## cubic NbVW₂ (No. 225)
r2SCAN results
atomic volume: 15.6 A^3/atom